crystal  symmetry  case  functional  remark  ionisation energy [eV]
CdSe4Sn3  R-3m, No. 166  (10-10) facet, 3.6 Å thick film  DFT (PBEsol)  -  4.53
FGaS  -  two-dimensional structure  WC  doubtful  7.13
Al5P3AsSb  R3m  (11-20) surface, 6.0 Å film  mTASK  -  5.27
ordered LaP0.2As0.8  Immm, No. 71  (010) facet, 6.1 Å thick film  vdW-DF3-opt1  -  3.78